First-principles data

r²SCAN+rVV10 shifted to the HSE06 gap run on orthorhombic Rb2Pa2S5 (space group Cmce, #64) finished: n(0) = 3.30, electronic dielectric constant = 10.9, refractive index at a wavelength of 589 nm = 2.24, zero-frequency electronic birefringence Δn(0) = 1.355, birefringence Δn at 589 nm = 0.334, direct absorption edge (α = 1 μm⁻¹) = 0.77 eV
DFT (r2SCAN) run on tetragonal Zr5Si4 (space group P41212, #92) finished: ΔH_f = -0.95 eV atom⁻¹; vs experimental value: formation enthalpy -195.3 kcal/mol (298 K)